Computed values

We ran r²SCAN+rVV10 on orthorhombic SbSeI (antimony selenoiodide) (Pnma) and found that its occupied I 5p band centre relative to the VBM is -1.64 eV.
When trigonal Cs₃Ge₂Cl₉ (P3m1) is calculated with r²SCAN+rVV10, the occupied Cl 3p band centre relative to the VBM is -2.51 eV.